When NaNi(SO₄)F·2H₂O [P2₁/m] is calculated with hybrid DFT (HSE06), the maximum absolute local magnetic moment on Ni (atomic-sphere integration) is 1.74 μB.